At the DFT (PBE) level, TiTa3Co8 (No. 156) (uniaxially strained by +0.75% along [0001]) shows a near-Fermi-level density of states (DOS, window half-width ≈ 0.4 eV) of 1.368 states/eV per atom.
At the DFT (PBE) level, ZrTaNbN3 (No. 12) (remark: doubtful: the cells may differ in a second way, such as a distortion that only some of them made, so their differences needn't come from the stated change) shows a near-Fermi-level density of states (DOS, window half-width ≈ 0.4 eV) of 0.359 states/eV per atom and a relative energy vs. Imm2 ordering of -5.808 meV/atom.
According to DFT (PBEsol), Hf3ZrNb2N6 (P3m1) has a near-Fermi-level density of states (DOS, window half-width ≈ 0.4 eV) of 0.343 states/eV per atom.
According to DFT (PBE), NbW2IrO8 (Cmmm) (+3.38% shear strain between [100] and [010]) (remark: doubtful) has a near-Fermi-level density of states (DOS, window half-width ≈ 0.4 eV) of 0.487 states/eV per atom.
At the DFT (PBE) level, Ti3Mo3C2N4 (No. 156) shows a near-Fermi-level density of states (DOS, window half-width ≈ 0.4 eV) of 0.429 states/eV per atom.
According to r2SCAN meta-GGA, CaPtGa (No. 62) (uniaxially strained by +2% along [100]) has a near-Fermi-level density of states (DOS, window half-width ≈ 0.4 eV) of 0.524 states/eV per atom, a strain energy of 1.851 meV/atom and a uniaxial normal stress (compression negative) of 1.336 GPa.
According to DFT (PBE), TiMo2NiGe8 (No. 6) (-2% biaxial strain parallel to (010)) has a near-Fermi-level density of states (DOS, window half-width ≈ 0.4 eV) of 0.357 states/eV per atom, a strain energy of 10.39 meV/atom and an average in-plane normal stress (+ tensile, − compressive) of -5.082 GPa.
According to DFT (PBEsol), Nb3ZrO8 (No. 65) (+2.4% biaxial strain parallel to (010)) (remark: doubtful: the average over energy may be far from the value at the Fermi level itself, and can even change the other way) has a near-Fermi-level density of states (DOS, window half-width ≈ 0.4 eV) of 0.816 states/eV per atom.
At the DFT (PBE) level, Hf6C5 (C2/m) (on the lattice of Nb6C5) shows a near-Fermi-level density of states (DOS, window half-width ≈ 0.4 eV) of 0.209 states/eV per atom.
According to DFT (PBEsol), VSi5C6 (No. 156) (ferromagnetic order) has a near-Fermi-level density of states (DOS, window half-width ≈ 0.4 eV) of 0.173 states/eV per atom, a spin polarisation of the electronic states near the Fermi level of 4.49 % and a maximum local spin moment of 0.399 μB.
According to DFT-LDA, GeBi3GaTe7 (No. 156) has a near-Fermi-level density of states (DOS, window half-width ≈ 0.4 eV) of 0.261 states/eV per atom.
According to r2SCAN meta-GGA, Ge2InSbTe5 (P-3m1) has a near-Fermi-level density of states (DOS, window half-width ≈ 0.4 eV) of 0.197 states/eV per atom.